Calculated properties

crystal	space group	system	functional	remark	result
ZrO2	P42/nmc	P on Zr's site, in the growth that favours it most, with chemical potentials relative to the elements of 0 eV for P and -4.04 eV for Zr	r2SCAN with HSE06 band edges	not checked against measurements	formation energy at the VBM for charge state +1 -2.11 eV; formation energy at the VBM for charge state -1 6.99 eV; E_form (EF at midgap) 0.75 eV
wurtzite AlN	P63mc	Sn on Al's site, in the growth that favours it most, with chemical potentials relative to the elements of 0 eV for Sn and -2.23 eV for Al	r2SCAN with HSE06 band edges	not checked against measurements	formation energy at the VBM for charge state +1 -0.73 eV; formation energy at the VBM for charge state 0 3.98 eV; formation energy at the VBM for charge state -1 8.40 eV; formation energy at the VBM for charge state -2 14.34 eV; formation energy at the VBM for charge state -3 20.46 eV; E_form (EF at midgap) 2.07 eV
rutile tin dioxide	P4_2/mnm	Au substituting for Sn (Au_{Sn}), in the growth that favours it most, with chemical potentials relative to the elements of 0 eV for Au and -3.41 eV for Sn	r2SCAN with HSE06 band edges	not checked against measurements	formation energy at the VBM for charge state +1 1.22 eV; formation energy at the VBM for charge state -1 6.03 eV; E_form (EF at midgap) 2.65 eV
HfZrO4	P-1	Si on Zr's site, an ordered alloy, in the growth that favours it most, with chemical potentials relative to the elements of -7.11 eV for Si and -9.04 eV for Zr	r2SCAN with HSE06 band edges	not checked against measurements	formation energy at the VBM for charge state +4 -0.29 eV; formation energy at the VBM for charge state +3 0.32 eV; formation energy at the VBM for charge state +2 0.81 eV; formation energy at the VBM for charge state 0 2.79 eV; formation energy at the VBM for charge state -1 7.30 eV; formation energy at the VBM for charge state -2 12.23 eV
zinc-blende GeSi	F-43m	Sn substituting for Si (Sn_{Si}), in the growth that favours it most, with chemical potentials relative to the elements of 0 eV for Sn and 0 eV for Si	r2SCAN with HSE06 band edges	not checked against measurements	formation energy at the VBM for charge state 0 0.39 eV; E_form (EF at midgap) 0.39 eV
h-BN	P63/mmc	Pb on B's site, in the growth that favours it most, with chemical potentials relative to the elements of 0 eV for Pb and -1.77 eV for B	r2SCAN+rVV10 with HSE06 band edges + a polaron self-interaction correction	not converged with the cell's size; not checked against measurements	formation energy at the VBM for charge state 0 6.99 eV
α-germanium selenide	Pnma	Mg interstitial (Mg_{i}), in the growth that favours it most, with chemical potentials relative to the elements of -2.57 eV for Mg	r2SCAN+rVV10 with HSE06 band edges	a lower state may be missing; not checked against measurements	formation energy at the VBM for charge state +2 1.34 eV; formation energy at the VBM for charge state +1 2.20 eV
In4AsP3	P-43m	Ge substituting for P (Ge_{P}), an ordered alloy, in the growth that favours it most, with chemical potentials relative to the elements of 0 eV for Ge and -0.7 eV for P	r2SCAN+rVV10 with HSE06 band edges	the defect may not keep this charge in a larger cell; not checked against measurements	formation energy at the VBM for charge state +2 1.86 eV; formation energy at the VBM for charge state +1 1.40 eV
β-silicon carbide	-	Ta interstitial (Ta_{i}), with the pure elements as reservoirs	HSE06 hybrid DFT	a lower state may be missing; a hybrid suits this metal reservoir poorly; not checked against measurements	formation energy at the VBM for charge state 0 10.83 eV
A-type lanthanum oxide	-	Ta substituting for La (Ta_{La}), in the growth that favours it most, with chemical potentials relative to the elements of 0 eV for Ta and -1.69 eV for La	r2SCAN with HSE06 band edges	not checked against measurements	formation energy at the VBM for charge state +2 -5.89 eV; formation energy at the VBM for charge state +1 -1.67 eV; formation energy at the VBM for charge state 0 2.65 eV; formation energy at the VBM for charge state -1 7.32 eV; formation energy at the VBM for charge state -2 11.87 eV; formation energy at the VBM for charge state -3 16.62 eV
sapphire (alumina)	-	N interstitial (N_{i}), with the pure elements as reservoirs	HSE06 hybrid DFT	a lower state may be missing; the guest may have taken a host atom's site; not checked against measurements	formation energy at the VBM for charge state -3 21.27 eV
2H-tungsten disulfide	P6_3/mmc	Cu substituting for W (Cu_{W}), in the growth that favours it most, with chemical potentials relative to the elements of -0.49 eV for Cu and -2.59 eV for W	r2SCAN+rVV10 with HSE06 band edges	a lower state may be missing; not checked against measurements	formation energy at the VBM for charge state -2 5.39 eV; formation energy at the VBM for charge state -3 7.11 eV
zinc-blende gallium arsenide	-	Sc substituting for Ga (Sc_{Ga}), in the growth that favours it most, with chemical potentials relative to the elements of -3.19 eV for Sc and -0.9 eV for Ga	r2SCAN with HSE06 band edges	not checked against measurements	formation energy at the VBM for charge state 0 1.66 eV; formation energy at the VBM for charge state -1 3.67 eV; E_form (EF at midgap) 1.66 eV
zinc-blende CdS	F-43m	Sb on Cd's site, in the growth that favours it most, with chemical potentials relative to the elements of 0 eV for Sb and -1.11 eV for Cd	r2SCAN with HSE06 band edges	an unsure finite-size correction; not checked against measurements	formation energy at the VBM for charge state +3 -0.97 eV
wurtzite beryllium oxide	-	P substituting for Be (P_{Be}), in the growth that favours it most, with chemical potentials relative to the elements of 0 eV for P and -2.5 eV for Be	r2SCAN with HSE06 band edges	not checked against measurements	formation energy at the VBM for charge state +1 2.08 eV; formation energy at the VBM for charge state 0 7.80 eV; formation energy at the VBM for charge state -1 13.80 eV; formation energy at the VBM for charge state -2 20.68 eV; E_form (EF at midgap) 6.87 eV
CuAu-ordered GaAlAs2	P-4m2	Sc on Ga's site, an ordered alloy, in the growth that favours it most, with chemical potentials relative to the elements of -3.19 eV for Sc and -0.9 eV for Ga	r2SCAN with HSE06 band edges	not checked against measurements	formation energy at the VBM for charge state 0 1.50 eV; E_form (EF at midgap) 1.50 eV
ScAl7N8	Cm	C interstitial (C_{i}), an ordered alloy, with the pure elements as reservoirs	HSE06 hybrid DFT	a lower state may be missing; not checked against measurements	formation energy at the VBM for charge state 0 5.41 eV; formation energy at the VBM for charge state -1 8.90 eV; formation energy at the VBM for charge state -2 12.93 eV
YAl3N4	Cm	Cr on Al's site, an ordered alloy, on the 2a site with 4 N neighbours at a mean 1.95 Å, in the growth that favours it most, with chemical potentials relative to the elements of 0 eV for Cr and -1.51 eV for Al	r2SCAN with HSE06 band edges	the host itself is unstable; the chemical potentials are unsure; an unsure finite-size correction; not checked against measurements	formation energy at the VBM for charge state +3 -2.36 eV
YAG (YAG)	-	Na interstitial (Na_{i}), in the growth that favours it most, with chemical potentials relative to the elements of 0 eV for Na	r2SCAN with HSE06 band edges	a lower state may be missing; not checked against measurements	formation energy at the VBM for charge state +1 -0.74 eV; E_form (EF at midgap) 2.39 eV
rutile titanium dioxide	P4_2/mnm	Mn interstitial (Mn_{i}), in the growth that favours it most, with chemical potentials relative to the elements of -0.65 eV for Mn	r2SCAN with HSE06 band edges	a lower state may be missing; an unsure finite-size correction; not checked against measurements	formation energy at the VBM for charge state +7 -10.27 eV
m-hafnium oxide	-	Au interstitial (Au_{i}), in the growth that favours it most, with chemical potentials relative to the elements of 0 eV for Au	r2SCAN with HSE06 band edges	a lower state may be missing; an unsure finite-size correction; not checked against measurements	formation energy at the VBM for charge state +3 -1.14 eV
inverse spinel zinc orthostannate	P4_122	La substituting for Zn (La_{Zn}), on the 4c site with 4 O neighbours at a mean 1.99 Å, in the growth that favours it most, with chemical potentials relative to the elements of -5.63 eV for La and -0.48 eV for Zn	r2SCAN with HSE06 band edges	not converged with the cell's size; not checked against measurements	formation energy at the VBM for charge state +1 -1.43 eV; E_form (EF at midgap) 0.20 eV
CaF2	Fm-3m	interstitial Mg, in the growth that favours it most, with chemical potentials relative to the elements of 0 eV for Mg	r2SCAN with HSE06 band edges	a lower state may be missing; the guest may have taken a host atom's site; not checked against measurements	formation energy at the VBM for charge state 0 5.62 eV
WO3	P21/c	Ru on W's site, in the growth that favours it most, with chemical potentials relative to the elements of -1.39 eV for Ru and -5.96 eV for W	r2SCAN with HSE06 band edges	a lower state may be missing; not checked against measurements	formation energy at the VBM for charge state -3 8.69 eV; formation energy at the VBM for charge state -4 11.44 eV